First-principles data

1. hydroxylated m-ZrO₂(1̄11) with 4.5 bridging OH/nm², reaction [C4H11O3P]* + Ru(tmm)(CO)3 → [C4H11O3P]Ru(tmm)(CO)2* + CO (Ru(tmm)(CO)3 = tricarbonyl(trimethylenemethane)ruthenium) at a full inhibitor layer of butylphosphonic acid (bound by BuPO3H2 + OH* → PC4H10O3* + H2O; 4.5 per nm²), less one molecule per cell,, 1.33 nm² of surface per supercell: HSE06-D3(BJ)//r2SCAN+rVV10 (remark: not checked against measurements; from a constrained structure, not a true saddle; the reference layer relaxed to a lower form) ΔE‡ relative to the separated reactants 1.92 eV, Ea from the adsorbed state 2.49 eV
2. phosphosilicate glass with one P to eight Si (modelled as Si32P4O74), reaction Si-O + HBr → Si-Br + H-O of one molecule with one Si-O bond, at one 1.61 Å bond picked as typical, with the attacked Si bonded to 4 O, and the leaving O to 2 Si at an angle of 162° to the bond: PBE0-D3(BJ) on r2SCAN+rVV10 geometries (remark: barely checked against measurements; the glass is a bond-switching model; probably about 0.2 eV too low, to judge by coupled cluster on molecules; the attacked bond doesn't fully break) barrier height ΔE‡ relative to the infinitely separated molecule and glass 1.76 eV, energy barrier relative to the most stable pre-reaction complex at the bond 2.15 eV
3. amorphous Si:H at 10 at.% H concentration (cell composition H₁₂Si₁₀₈), reaction Si-Si + H2O → Si-OH + H-Si of one molecule with one Si-Si bond, avg. over 3 typical bond sites: r2SCAN on r2SCAN+rVV10 geometries (remark: barely checked against measurements; a learned potential made the glass; some cells of the glass have a lower form; probably about 0.2 eV too low, to judge by coupled cluster on molecules; many such bonds gave no path; at some sites a higher saddle may lie on the way) barrier height ΔE‡ relative to the infinitely separated molecule and glass 2.43 eV
4. clean W(110), reaction HfI4 → HfI3* + I* at a full inhibitor layer of butanal (bound by butanal → C4H7O* + ½ H2; 4.0 per nm²), 1.48 nm² of surface per supercell: r2SCAN+rVV10 (remark: not checked against measurements; from a constrained structure, not a true saddle; the inhibitors move aside, over an unknown barrier) ΔE‡ relative to the separated reactants 1.21 eV, Ea from the adsorbed state 1.61 eV, change in transition-state energy on inhibition, inhibited minus uninhibited, most favourable site on each surface 6.40 eV
5. amorphous SiOC (9 at.% C, no H, modeled as Si₄₂C₁₀O₆₄), reaction Si-C + H2 → Si-H + H-C of one molecule with one Si-C bond, at one 1.98 Å bond picked for a low transition state and for a low product, with the attacked Si bonded to 3 O and 1 C, and the leaving C to 4 Si at angles of 108°, 108° and 120° to the bond: rev-vdW-DF2 on r2SCAN+rVV10 geometries (remark: barely checked against measurements; the glass is a bond-switching model; other bonds change too; probably about 0.2 eV too low, to judge by coupled cluster on molecules) barrier height ΔE‡ relative to the infinitely separated molecule and glass 1.89 eV, energy barrier relative to the most stable pre-reaction complex at the bond 2.03 eV
6. amorphous SiO_x network with stoichiometry x = 1.75 (represented by Si₄₀O₇₀), reaction Si-O + NH3 → Si-NH2 + H-O of one molecule with one Si-O bond, avg. over 3 typical bond sites: r2SCAN on r2SCAN+rVV10 geometries (remark: barely checked against measurements; the glass is a bond-switching model; probably about 0.2 eV too low, to judge by coupled cluster on molecules; at some sites the attacked bond doesn't fully break) barrier height ΔE‡ relative to the infinitely separated molecule and glass 2.13 eV
7. a-Al₂O₃ with a surface OH coverage of 7.2 per nm², reaction O-H* + Mo(NtBu)2(NMe2)2 → O-Mo(NtBu)2(NMe2)* + HNMe2 (Mo(NtBu)2(NMe2)2 = bis(tert-butylimido)bis(dimethylamido)molybdenum) at a full inhibitor layer of ethanol (bound by EtOH + OH* → C2H5O* + H2O; 5.4 per nm²), less one molecule per cell,, 1.11 nm² of surface per supercell: ωB97M-V//r2SCAN+rVV10 (remark: not checked against measurements; one patch of a glass that a learned potential made; the slab has a lower form; the top may be a constrained point on the way into the layer) ΔE‡ relative to the separated reactants 1.14 eV, change in transition-state energy on inhibition, inhibited minus uninhibited, most favourable site on each surface 2.39 eV
8. Si₄₄N₆₂H₂₆ model of a-SiN:H with 20% hydrogen content, reaction Si-N + CH3OH → Si-OCH3 + H-N of one molecule with one Si-N bond, a single typical 1.76 Å bond between the attacked Si (bound to 4 N) and the leaving N (bound to 3 Si, angles to the bond 120° and 122°): r2SCAN on r2SCAN+rVV10 geometries (remark: barely checked against measurements; the glass is a bond-switching model; probably about 0.2 eV too low, to judge by coupled cluster on molecules; the highest of 2 saddles; the attacked bond doesn't fully break; includes a lasting rearrangement of the glass; a higher saddle may lie on the way) barrier height ΔE‡ relative to the infinitely separated molecule and glass 3.68 eV